Simulation summary

Calculations on Be2Cd2Se3S (Cm) with PET-MAD-S 1.6+D3(BJ) (machine-learned potential) yield a polycrystalline shear modulus in the Voigt-Reuss-Hill approximation of 29.93 GPa, a Young's modulus (Voigt–Reuss–Hill average) of 77.91 GPa, a Voigt-Reuss-Hill Poisson ratio ν_VRH of 0.302, a polycrystalline longitudinal sound velocity of 4.569 km/s, an aggregate shear-wave velocity VS of 2.435 km/s and a Debye temperature from elastic constants of 293.3 K.

Calculations on Cs3WO3F3 (R3) with PET-OMat-S (machine-learned potential) yield a polycrystalline shear modulus in the Voigt-Reuss-Hill approximation of 9.81 GPa, a Young's modulus (Voigt–Reuss–Hill average) of 26.30 GPa, an elastic stiffness coefficient c11 of 41.99 GPa, an elastic stiffness coefficient c12 of 24.74 GPa, an elastic stiffness coefficient c13 of 20.50 GPa and an elastic stiffness coefficient c33 of 34.15 GPa.

Calculations on Mg4SnTe5 (I4/mmm) with MACE-MPA-0 (machine-learned potential) yield a polycrystalline shear modulus in the Voigt-Reuss-Hill approximation of 23.57 GPa, a Young's modulus (Voigt–Reuss–Hill average) of 58.94 GPa, an elastic stiffness coefficient c11 of 69.94 GPa, an elastic stiffness coefficient c12 of 26.66 GPa, an elastic stiffness coefficient c13 of 21.44 GPa and an elastic stiffness coefficient c33 of 74.79 GPa.

Calculations on ordered Cs0.5K1.5AgAs (Pm) with DFT-HSE06 yield a polycrystalline shear modulus in the Voigt-Reuss-Hill approximation of 8.75 GPa, a Young's modulus (Voigt–Reuss–Hill average) of 22.84 GPa, a Γ-point frequency of the computational cell's topmost phonon branch of 216.6 cm^-1, a mixing energy relative to Cs2AgAs and K2AgAs in the Cmcm structure of 15.53 meV atom⁻¹, a Voigt-Reuss-Hill Poisson ratio ν_VRH of 0.306 and a polycrystalline longitudinal sound velocity of 2.819 km/s.

With MACE-MPA-0 (machine-learned potential), we obtain for SrPb2SnO (P4/mmm) a polycrystalline shear modulus in the Voigt-Reuss-Hill approximation of 22.03 GPa, a Young's modulus (Voigt–Reuss–Hill average) of 58.12 GPa, an elastic stiffness coefficient c11 of 80.10 GPa, an elastic stiffness coefficient c12 of 42.92 GPa, an elastic stiffness coefficient c13 of 33.21 GPa and an elastic stiffness coefficient c33 of 103.8 GPa.

Calculations on ordered Cd0.5Zn0.5Al2O4 (R3m) with DFT-PBEsol yield a polycrystalline shear modulus in the Voigt-Reuss-Hill approximation of 71.73 GPa, a Young's modulus (Voigt–Reuss–Hill average) of 191.0 GPa, an elastic stiffness coefficient c11 of 303.7 GPa, an elastic stiffness coefficient c12 of 125.2 GPa and an elastic stiffness coefficient c13 of 128.0 GPa.

With PET-OMat-S (machine-learned potential), we obtain for BeHg3SeTe3 (R3m) a polycrystalline shear modulus in the Voigt-Reuss-Hill approximation of 14.64 GPa, a Young's modulus (Voigt–Reuss–Hill average) of 39.04 GPa, an elastic stiffness coefficient c11 of 58.11 GPa, an elastic stiffness coefficient c12 of 27.03 GPa, an elastic stiffness coefficient c13 of 26.98 GPa and an elastic stiffness coefficient c33 of 74.45 GPa.

With PET-OMat-S (machine-learned potential), we obtain for TaVMn4Ga2 (I4/mmm) a polycrystalline shear modulus in the Voigt-Reuss-Hill approximation of 88.71 GPa, a Young's modulus (Voigt–Reuss–Hill average) of 221.2 GPa, a Γ-point frequency of the computational cell's topmost phonon branch of 288.7 cm^-1, a Voigt-Reuss-Hill Poisson ratio ν_VRH of 0.247, a polycrystalline longitudinal sound velocity of 5.320 km/s and an aggregate shear-wave velocity VS of 3.084 km/s.